Computed values

- Pd4ZnAl (Pmn21): GGA-PBE (remark: doubtful: it includes the strain energy of another functional's geometry) formation energy per atom -0.63 eV/atom
- AgCuNiSn (F-43m): GGA-PBEsol density of states N(E) averaged over approximately EF ± 0.2 eV 0.417 states/eV per atom, Fermi-surface average of vF 7.992 10⁵ m/s
- LaTeCl (P4/nmm), Ba-on-La substitution, Ba doping level: 25%: GGA-PBEsol (remark: doubtful) total magnetic moment per cell 0.128 Bohr magnetons, largest on-site spin moment 0.025 Bohr magnetons
- WMoS4, neutral Mo-site vacancy in a sheet, simulation box of 36 atoms: HSE (remark: doubtful) computed maximum bandgap in the neighbourhood of the Fermi energy 0.759 eV